Calculated properties

We ran PET-OMat-S (machine-learned potential) on a neutral lithium interstitial in InGaPSb in Pmm2, No. 25 (32-atom supercell, elemental reference states) and found that its E_form is -0.6 eV. When the neutral gallium vacancy (site 1 of 2) in ScInGa2O6 in R3, No. 146 (40-atom supercell, elemental reference states) is calculated with DFT (PBEsol), the E_form is 8.9 eV. We ran PET-MAD-S 1.6 (machine-learned potential) on a neutral Si-on-Pt antisite in TiPtPd2Si4 in Pm (32-atom cell, from the pure elements) and found that its E_form is 2.1 eV. When a neutral nitrogen-on-carbon antisite in Hf3CN2 in I4/mmm, No. 139 (30-atom supercell, elemental reference states) is calculated with PW91 (remark: doubtful: it includes the strain energy of another functional's geometry), the E_form is -1.4 eV. We ran revPBE on a neutral O vacancy (site 6 of 6) in MgZnO2 in P3m1 (36-atom cell, from the pure elements) (remark: doubtful: it includes the strain energy of another functional's geometry) and found that its E_form is 3.6 eV. When a neutral titanium-on-gallium antisite in L10 TiGa (supercell size: 32 atoms, chemical potential limit: Ga-rich) is calculated with DFT (PBEsol), the E_form is 2.3 eV. When a neutral hydrogen interstitial in Hf3Si3N8 in R3, No. 146 (28-atom supercell, elemental reference states) is calculated with DFT (PBEsol), the E_form is 1.2 eV. We ran revPBE on a neutral titanium-on-copper antisite in TiCu in P4/nmm, No. 129 (-1.5% biaxial (001) strain, 32-atom supercell, Cu-rich conditions) (remark: doubtful: it includes the strain energy of another functional's geometry) and found that its E_form is 2.0 eV. We ran DFT (PBE) on the neutral oxygen vacancy (next to 1 Mo) in WMoO6 in P4mm, No. 99 (32-atom supercell, elemental reference states) and found that its E_form is 2.9 eV. When the neutral yttrium vacancy in MgY2Te4 in P-6m2, No. 187 (28-atom supercell, elemental reference states) is calculated with PET-OMat-S (machine-learned potential), the E_form is 4.5 eV. When a neutral tellurium-on-sulfur antisite in a sheet of Ge2TeSSe2 (36-atom supercell, elemental reference states) is calculated with DFT (PBE), the E_form is 0.5 eV. When a neutral antimony-on-bismuth antisite (site 3 of 4) in Bi4Sb2Te5Se in P3m1, No. 156 (36-atom supercell, elemental reference states) is calculated with PBE+D3(BJ), the E_form is 0.3 eV. When a neutral hydrogen interstitial in AgO (argentic oxide) in P4_2/mmc, No. 131 (supercell size: 32 atoms, chemical potential limit: O-rich) is calculated with MACE-MPA-0 (machine-learned potential), the E_form is -0.5 eV. We ran DFT (PBE) on a neutral native oxygen interstitial in Ga2O3 (gallium sesquioxide) in P-1, No. 2 (supercell size: 30 atoms, chemical potential limit: Ga-rich) and found that its E_form is 5.3 eV. When a neutral tin-on-bismuth antisite (site 2 of 4) in a sheet of SnGeBi4Se4Te4 (28-atom supercell, elemental reference states) is calculated with DFT-LDA (remark: doubtful: it includes the strain energy of another functional's geometry), the E_form is -0.2 eV. We ran DFT (PBE) on the neutral nitrogen vacancy (next to 5 Hf and 1 Zr) in Hf3ZrN4 in P4/mmm, No. 123 (32-atom supercell, elemental reference states) and found that its E_form is 3.1 eV. We ran r2SCAN+rVV10 on the neutral molybdenum vacancy (site 2 of 2) in Mo3CrN4 in P-6m2, No. 187 (32-atom supercell, elemental reference states) (remark: doubtful) and found that its E_form is 0.6 eV. We ran optB88-vdW on a neutral silicon-on-tin antisite in Si2GeSn in P3m1, No. 156 (36-atom supercell, elemental reference states) (remark: doubtful: it includes the strain energy of another functional's geometry) and found that its E_form is -0.6 eV. We ran DFT (PBEsol) on the neutral oxygen vacancy (site 3 of 4) in Mg5ZnO6 in Cmmm, No. 65 (24-atom supercell, elemental reference states) and found that its E_form is 5.7 eV. We ran MACE-MPA-0 (machine-learned potential) on a neutral Zr vacancy (site 3 of 3) in Zr2TiN3 in P2/m (24-atom cell, from the pure elements) and found that its E_form is 3.6 eV. When a neutral Al vacancy (site 3 of 3) in Ga3Al3AsSb5 in P1 (24-atom cell, from the pure elements) is calculated with r2SCAN+D3(BJ)-ATM (remark: doubtful), the E_form is 2.4 eV. When the neutral tin vacancy (next to 4 Sn) in SiSn in P3m1, No. 156 (supercell size: 24 atoms, chemical potential limit: Si-rich) is calculated with DFT (PBE) (remark: doubtful: it includes the strain energy of another functional's geometry), the E_form is 0.0 eV. When a neutral tungsten-on-molybdenum antisite in WMoS4 in P-3m1, No. 164 (48-atom supercell, elemental reference states) is calculated with r2SCAN meta-GGA (remark: doubtful: it includes the strain energy of another functional's geometry), the E_form is 0.2 eV. We ran DFT (PBE) on the neutral nitrogen vacancy (next to 2 Al and 4 Sc) in ScAlN2 in P4/mmm, No. 123 (32-atom supercell, elemental reference states) (remark: doubtful: it includes the strain energy of another functional's geometry) and found that its E_form is 3.4 eV.